Simulation summary

| Compound | Space group | Functional | Remark | ΔH_mix relative to BaMg2SbBi (P3m1) and BaMg2AsBi (P3m1) [meV atom⁻¹] |
|---|---|---|---|---|
| Ba2Mg4SbAsBi2 | Cm | DFT (LDA) | doubtful: it includes the strain energy of another functional's geometry | 3.268 |